First-principles data

- subsurface F_i beneath Si/Ti-terminated TiSi(210), axes b < c < a, 1.0 F atoms/nm², most stable site up to 2.15 Å deep: rev-vdW-DF2 (remark: a host atom moved far off its site) F height above the topmost atoms of the clean surface -1.26 angstrom, d_min(F–Ti) 1.99 angstrom, d_min(F–Si) 2.14 angstrom, Bader charge on F -0.88 e